r2SCAN+rVV10 run on Cs₂MgS₂ in Ibam, No. 72 finished: shortest Mg–S bond length = 2.47 Å, shortest Cs–S bond length = 3.50 Å
r2SCAN+rVV10 run on Gd₂(C₃H₂O₆)₃·6H₂O in R32, No. 155 finished: shortest H–O bond length = 0.97 Å, shortest C–O bond length = 1.25 Å, shortest Gd–O bond length = 2.36 Å
r²SCAN run on CoGa₂La₅ in Pbam, No. 55 finished: shortest La–Co bond length = 2.53 Å, shortest La–Ga bond length = 3.15 Å
r²SCAN run on Al₂Ga₃Ti₃ in Pmmm, No. 47 finished: shortest Ti–Ga bond length = 2.68 Å, shortest Ga–Al bond length = 2.72 Å, shortest Ti–Al bond length = 2.78 Å
r²SCAN run on AgAu6Bi in P4/mmm finished: shortest Ag–Au bond length = 2.89 Å, nearest-neighbour Au–Au distance = 2.89 Å, shortest Au–Bi bond length = 3.01 Å
r²SCAN run on Ca2Pt2InGe3 in Cm finished: shortest Pt–Ge bond length = 2.57 Å, shortest Pt–In bond length = 2.77 Å, shortest Ca–Pt bond length = 2.92 Å
r²SCAN run on IrMgRh₄ in C2/m, No. 12 finished: shortest Rh–Ir bond length = 2.68 Å, shortest Mg–Rh bond length = 2.69 Å
r2SCAN+rVV10 run on C₂₀H₁₈N₄O₁₅P₂V₄ in P1̄, No. 2 finished: shortest H–O bond length = 1.00 Å, shortest H–C bond length = 1.08 Å, shortest N–C bond length = 1.33 Å, shortest P–O bond length = 1.51 Å, shortest V–O bond length = 1.59 Å